triclinic ordered Mg₀.₅Zn₀.₅O (P1̄) by rigid-ion Morse (force field) => total-energy difference E − E(ordered C2/m) 0.273 meV per atom
YScN2 (Cm) by DFT (PBEsol) (remark: doubtful: it includes the strain energy of another functional's geometry) => total-energy difference E − E(ordered C2/m) -4.821 meV per atom
triclinic ordered Cd₀.₇₅Zn₀.₂₅O (P1̄), Cm order by MACE-MPA-0 (machine-learned potential) => total-energy difference E − E(ordered C2/m) -0.001 meV per atom
NaLiY2S4 (P-1), P-1 order by WC (remark: doubtful: it includes the strain energy of another functional's geometry) => total-energy difference E − E(ordered C2/m) 21.99 meV per atom